Simulation summary

Calculations on Tl2CdSiTe4 in I-42m with PBEsol, of the electrons alone yield a refractive index of 3.737 and a birefringence of 0.025. With r²SCAN, of the electrons alone, at long wavelengths, we obtain for BeThB2O6 in P21 a refractive index of 1.993 and a birefringence of 0.029.